- infinite-layer SrCuO$_2$ (P4/mmm), $\mathrm{W_{Cu}}$, 1 out of 8: DFT-PBEsol average DOS within approximately ±0.4 eV of the Fermi level 0.187 states/eV per atom
- ordered WGe$_{0.8}$Si$_{1.2}$ (I4mm), $\mathrm{Bi_{Ge}}$ (site 3 of 4), 12.5% Bi-doped: DFT-PBEsol average DOS within approximately ±0.4 eV of the Fermi level 0.220 states/eV per atom
- TiNb2TaC4 (P4/mmm), neutral C vacancy (next to 4 Nb and 2 Ta), 32-atom cell: DFT-HSE06 average DOS within approximately ±0.4 eV of the Fermi level 0.260 states/eV per atom
- Ti4SnSiN2 (P-6m2), Cl substituting for N, 1 in 8: DFT-HSE06 average DOS within approximately ±0.4 eV of the Fermi level 0.490 states/eV per atom